Simulation summary

Q: What does r2SCAN give for an O atom (neighbours Zn at 1.90 Å (which has 3 O), Zn at 1.96 Å (4 O), In at 2.06 Å (3 O); 4.19 Å from the defect) at an O vacancy holding one H (charge 0; as H on metal; the missing O was bonded to 2 In and 1 Zn; nearest metals Zn at 1.7 Å, In at 2.3 Å, In at 2.4 Å, Ga at 3.2 Å and Ga at 3.7 Å) in low-density non-crystalline InGaZnO4 (mass density 4.75 g/cm³) (remark: a learned potential made the glass; this form is never the stable one in HSE06)?
A: The local s spin magnetization inside the PAW sphere is 0.009 electrons and the np↑ − np↓ within the atomic PAW sphere is 0.089 electrons.